Calculated properties

| Compound | System | Functional | Remark | Transition level above valence band of amorphous InGa3Zn2O8 (+1/0) [eV] |
|---|---|---|---|---|
| an O vacancy with added NH near the interface of amorphous HfO2 on amorphous InGa3Zn2O8 | 0.2 Å into the amorphous HfO2 from interface 1 | HISS | one site in one model; a metastable level in HSE06; the same calculation in HSE06 missed its lab check | 2.36 |